First-principles data

According to r2SCAN+rVV10 with PBEsol's Born charges and ε∞, perovskite-type BaTiO$_3$ in which carbon replaces 1 of the titanium atoms in 8 formula units (R3m, relaxed at zero stress, pseudocubic axes a ≤ b ≤ c, monodomain, mechanically clamped response at 0 K) (remark: this method missed its lab check; functionals give different forms of the perovskite cell; the cell is polar, so this may be a frozen ferroelectric's response) has a smallest eigenvalue of the static dielectric tensor of 29.2, an intermediate principal static relative permittivity of 49.1 and a largest principal static dielectric constant of 49.1.